Formula, Symmetry, Case, Method, Remark, Highest optical phonon frequency at Γ [cm⁻¹]
SrGa4O7, C2/c, -0.8% uniaxial strain along [001], HSE06, without LO-TO splitting, 834